compound  space group  case  theory  remark  m$_{e}$* [m_0]  experiment
Mg2Pb  Fm-3m  at 4 GPa  mBJ  doubtful: the gap is so narrow that the bands may be inverted  0.25  Mg2Pb (Fm-3m) at ambient pressure: electron mass = 0.04 m_e
ordered GeS$_{0.25}$Se$_{0.75}$  Pmc2$_{1}$  uniaxial [100] strain of -3%  DFT-LDA  -  0.23  -
MnHfO$_{2}$Br$_{2}$  Pmm2  -  rev-vdW-DF2  doubtful  3.64  -
Ba$_{3}$ZrTi$_{2}$O$_{9}$  Amm2  +3% biaxial strain parallel to (100), zero out-of-plane strain  WC  -  0.92  -
ordered Ga$_{0.5}$Al$_{0.5}$As  Cm  -  r²SCAN  -  0.13  -
PtP$_{2}$SnSe$_{6}$  C2  -  GGA-PBE  -  0.54  -
Hf2SnGeO8  Immm  -  GGA-PBEsol  -  0.34  -
ordered Sn$_{0.5}$Ge$_{0.5}$Se$_{0.25}$Te$_{0.75}$  Cm  uniaxial [001] strain of +0.75%  GGA-PBE  doubtful: the gap is so narrow that the bands may be inverted  0.18  -
HgZnSiSe$_{2}$S$_{2}$  P-4  (110) in-plane biaxial strain of -1.5%  optB86b-vdW  -  0.18  -
CsCuTiN$_{2}$  P-4m2  -  GGA-PBE  -  0.65  -
olivine-type Mg$_{2}$SnS$_{4}$  -  [010] axis strained by +2.4%, remaining dimensions unchanged  GGA-PBE  -  0.27  -
ordered Sc$_{0.4}$In$_{0.4}$Al$_{0.2}$N  C2/m  uniaxial [010] strain of -0.75%  r²SCAN  -  0.54  -
ordered InTe$_{0.25}$Se$_{0.5}$S$_{0.25}$  -  nanosheet  DFT-LDA  -  0.18  -
Sc$_{2}$AlN$_{3}$  R3  -  GGA-PBE  -  0.77  -
KNaTiO3  C2/c  +1.5% uniaxial strain along [010]  GGA-PBE  doubtful  3.86  -
ReSSe  P-1  +2% biaxial strain parallel to (001), zero out-of-plane strain  PBE+D3(BJ)  -  0.71  -